Calculated properties

Compound  Symmetry  System  Method  Result
GeSi2Sn  Fmm2, no. 42  (010)-oriented surface, 9.7 Å thick hydrogen-passivated film  PBEsol  IP 4.39 eV
Au2Cu8Si  -  (100) film, about 13 Å thick (on the ordered crystal's own axes), with Ag for the outermost Au  HSE06  electron work function 4.05 eV